When TiC/2.5 nm HfO₂/0.7 nm SiO₂ (O-plane vacancies: 3, contact-plane vacancies: 4, 2nd plane: 3 N + 1 O) is calculated with r²SCAN, the Vth is -0.393 V, the log₁₀ of the leakage current density through the gate stack is -3.56 A/cm² and the effective work function (EWF) is 3.82 eV. When the MOS structure with TiN gate, 2.5 nm HfO₂ dielectric and 0.4 nm SiO₂ interlayer (2 Al in the capping plane, 1 N in the O plane) is calculated with LDA, the Vth is -0.0126 V, the log₁₀ of the leakage current density through the gate stack is -3.84 A/cm², the effective work function (EWF) is 4.19 eV and the work per unit area to separate the interface into two free surfaces is 5.70 J/m2.